Computed values

Compound; Space group; System; Functional; Formation energy before relaxation [eV]; Change in total magnetic moment [Bohr magnetons]
Ni21Ge2B6; Fm-3m; neutral B vacancy, B-rich; r2SCAN; 1.92; 0.8